At the DFT (LDA) level, B1-MoN [Fm-3m] (remark: doubtful: it includes the strain energy of another functional's geometry) shows a total energy with respect to the P63mc structure of 403.1 meV atom⁻¹.
At the DFT (r2SCAN) level, silicon carbide [P3m1] (remark: doubtful: it includes the strain energy of another functional's geometry) shows a total energy with respect to the P63mc structure of 0.99 meV atom⁻¹.